[r²SCAN] Nb7Ni6 (R-3m): closest Ni–Ni contact distance = 2.41 Å, shortest Nb–Ni distance = 2.55 Å, closest Nb–Nb contact distance = 2.61 Å
[r2SCAN+rVV10] NaScPo2 (R-3m): shortest Sc–Po distance = 3.02 Å, shortest Na–Po distance = 3.25 Å